Simulation summary

Al5As3S3 (Pmm2, #25), O replacing As (O_As), Wyckoff position 1c at (0.5, 0, 0.26), growth conditions giving the defect its lowest formation energy by r2SCAN with HSE06 band edges (remark: further charges may be stable) -> formation energy for EF in the middle of the band gap 2.27 eV
gamma-CuMoO4 (P-1), (010) surface, ending in O over MoO, Cu, O, O and O by DFT (r2SCAN) -> unoccupied surface-state position below the conduction band edge 0.45 eV, mean of the two principal surface stresses (tension positive) -0.5 N/m
baddeleyite-type titanium dioxide, Er replacing Ti (Er_Ti) by r2SCAN with HSE06 band edges -> ZPL position for electron capture by a center of charge 0 3.41 eV, Franck–Condon shift for electron capture at charge 0 0.94 eV, mean phonon energy of the q → q − 1 electron-capture transition with q = 0 57 meV, Huang–Rhys factor (lower bound) for electron capture in the 0 charge state 16.5, classical nonradiative multiphonon (NMP) barrier for electron capture in charge state 0 1.62 eV, PL band maximum ħω_max for radiative capture of a CBM electron in charge state 0 2.47 eV
Sc2Hf3N4 (P-3m1), neutral N vacancy, site 2c at 0 0 0.3, N-rich by DFT (r2SCAN) -> formation energy E_f 4.39 eV
NiPr2BaO5 (Immm, #71), (010) slab, terminated by 2 O, with BaPr2NiO beneath, from the bulk band edges by r2SCAN+U (remark: 4f levels left out) -> ionization energy 5.37 eV
GaInMnS4 (R3m, #160) by r2SCAN+rVV10 -> layer exfoliation energy 31.6 meV/Å², exfoliation energy 56 meV/atom, E_exf (lower-energy stacking) 32.6 meV/Å², density of states D(EF) of the free-standing layer 0.20 per eV per atom, single-layer band overlap 0.34 eV
K2Te (Fm-3m), self-trapped electron by r2SCAN+rVV10 (remark: no self-trapped carrier was found) -> trapping energy 0.00 eV
Sc4AgAl3 (Pmmm), (011) surface, ending in Ag (out of ScAg) over ScAl by DFT (r2SCAN) -> WF 4.01 eV
CdGe0.625Si0.375As2 (I-42d, #122), statistically disordered mixed crystal by r2SCAN+rVV10 -> average Ge–As nearest-neighbor distance 2.43 Å, average Si–As nearest-neighbor distance 2.36 Å
4H-silicon carbide (P63mc, #186), P–Be defect pair (P_C–Be_Si) by DFT (r2SCAN) -> binding energy Eb (isolated defects minus complex) for (Be_Si–P_C)[+1] from Be_Si[0] + P_C[+1] 1.19 eV, binding energy Eb (isolated defects minus complex) for (Be_Si–P_C)[0] from Be_Si[-1] + P_C[+1] 1.40 eV, binding energy Eb (isolated defects minus complex) for (Be_Si–P_C)[-1] from Be_Si[-2] + P_C[+1] 1.78 eV
PrAs (Fm-3m), (100) surface, ending in PrAs over PrAs by r2SCAN+rVV10 -> surface relaxation Δz of the outer Pr atoms (relative to the slab center, outward positive) -0.10 Å, surface relaxation Δz of the outer As atoms (relative to the slab center, outward positive) 0.01 Å
Sr2CoB2O6 (C2/m, #12), (20-1) slab, O-terminated, with B beneath by r2SCAN+U -> occupied surface-state energy referenced to the valence band top 0.28 eV, mean of the two principal surface stresses (tension positive) 2.1 N/m